DFT results

Q: What does HSE06 give for an Y–Y defect pair (YHf–YHf) in hafnia (HfO2) [Pca2_1] (charge -1, spin 1/2, about C1 symmetry, nucleus: Y with 7 O at 2.19 to 2.33 Å, part of the defect, 3.86 Å from the atom with the most spin) (remark: this charge is never the stable one; the electron may be partly the host's own; the isotropic part lacks core polarization)?
A: The isotropic ⁸⁹Y hyperfine coupling a is 0.47 MHz and the axial ⁸⁹Y hyperfine coupling b (A∥ = a + 2b) is -0.04 MHz.

Task: estimate the r2SCAN result for an O vacancy next to 2 substitutional N on 2 neighboring O sites, near the interface of amorphous SiO2 on amorphous InGaZnO4 (at a depth of 3.3 Å in amorphous InGaZnO4 from interface 1) (remark: one site in one model; includes a wider rearrangement of the stack; a lower structure may be missing; an unsure charge correction; not checked against measurements).
Answer: passivation reaction energy (negative if exothermic) exchanging atoms with N2 molecules and O2 molecules (Fermi level at mid-gap of amorphous InGaZnO4) 6.03 eV

Task: estimate the PBEsol ΔSCF on r2SCAN+rVV10 geometries result for a Si atom (in Cl2Si; bonded to 2 Cl, and to 2 Ge of the surface) of the adsorbed product of the step SiCl3* → SiCl2* + Cl* (earlier: Si2Cl6 dissociates at its bond to SiCl3; SiCl3 = trichlorosilyl) on clean Ge(100)-p(2×2) with buckled dimers (at a coverage of 0.78/nm²) (remark: its lab check passed, but had no case like this; the product may have lower forms).
Answer: core-level Si 2p3/2 binding energy (from the vacuum level of the adsorbate-free surface, calibrated to one measured line) 105.81 eV

Q: What does r2SCAN+rVV10 give for the band of the rock of CH3 bonded to Si (mixed with the antisymmetric Si-C stretch of CH3 bonded to Si; the 2nd highest in wavenumber of 3 such; 2 modes per cell) at the reacting site before the step O-SiMe3* + InMe3 → O-InMe2* + SiMe4 (earlier: SiMe3(NMe2) binds at O-H and loses NMe2 as HNMe2) on α-cristobalite SiO2(101) with 4.9 single silanols per nm² (1.6 nm² cell) (remark: such values missed their lab check in r2SCAN+rVV10)?
A: The harmonic wavenumber (intensity-weighted mean) is 763 cm-1 and the harmonic wavenumber with D in place of H is 621 cm-1.

Q: What does rev-vdW-DF2 give for the elementary step Al(C2H5)3Cl(ads) + Cu(ads) → Al(C2H5)2Cl(ads) + Cu(C2H5)(ads) on η2-CuAl(001) (Al/Cu termination, axes b < c < a) (remark: this method puts whole depositions too far uphill)?
A: The reaction energy (each species adsorbed separately) is -0.78 eV.

Task: estimate the RPBE//rev-vdW-DF2 result for acac loss from adsorbed AlH2(acac), giving AlH2* + acac*, on Pt(111) (acac: acetylacetonate) (remark: this method puts whole depositions too far uphill; a bond is so stretched that an adsorbate may be little more than its pieces).
Answer: reaction energy (each species adsorbed separately) -0.65 eV

Q: What does harmonic transition-state theory on rev-vdW-DF2 give for the reaction MoH2Cp2* → MoHCp2* + H* on Mo(110) (remark: this method missed its lab check on barriers; an adsorbate's ring lies on the surface, and has nearly left its metal; it probably has a faster way to split)?
A: The log10 of the forward rate constant in s⁻¹ (200 °C) is 12.2, the log10 of the forward rate constant in s⁻¹ (300 °C) is 12.3, the log10 of the forward rate constant in s⁻¹ (400 °C) is 12.5 and the log10 of the backward rate constant in s⁻¹ (300 °C, per site at unit coverages) is 10.3.

Task: estimate the r2SCAN + SOC + Boltzmann transport result for ScPtGa [Pnma] (remark: the same calculation in r2SCAN missed its lab check).
Answer: phonon-limited resistivity at 295 K (along a) 23.8 μΩ cm, phonon-limited resistivity at 295 K (along b) 29.8 μΩ cm, phonon-limited resistivity at 295 K (along c) 50.8 μΩ cm and phonon-limited resistivity at 295 K (averaged over directions) 31.4 μΩ cm